Computed values

Within DFT (PBEsol), the band of the antisymmetric C-H stretch of CH3 bonded to Si (6 modes per cell) at the reacting site after the step SiMe3(NMe2) → SiMe3* + NMe2* on dehydroxylated α-quartz SiO2(0001) with a siloxane-bridge termination (1.4 nm² cell) (remark: the product may have lower forms) is found to have an average length of the stretching bonds of 1.103 Å.